Computed values

PBE0-D3(BJ)/SMD//B3LYP-D4 gives the aqueous reaction NH2OH + H16O2Si10 (SMILES O[Si]1(O)[SiH]2[SiH2][SiH]3[SiH2][SiH]([SiH2]2)[SiH2][SiH]1[SiH2]3) → H19NO3Si10 (SMILES NO[Si](O)(O)[SiH]1[SiH2][SiH]2[SiH2][SiH2][SiH2][SiH]([SiH2]2)[SiH2]1) (non-ionized species at 1 mol·L⁻¹ in pure water, solvent not modeled explicitly) (remark: checked against only a few measurements) a Gibbs energy of reaction at 25 °C of -44.9 kJ/mol.